Ni-site Zn (ZnNi) (next to 9 Ni and 3 Sn) in rhombohedral Ni5Sn (space group R32) (1 of 20 replaced) was studied in PBEsol, where its substitution energy equals -0.11 eV.

Within r²SCAN+D3(BJ)-ATM, Te-site N (NTe) (12-fold site) in keithconnite (Pd20Te7) (1 of 7 replaced) is found to have a substitution energy of 4.35 eV.